{"formula": "Na₅H₇Se₄O₁₈", "sg": "P1̄", "xc": "DD-RSH-CAM with spin-orbit coupling", "calculated band gap [eV]": 9.1}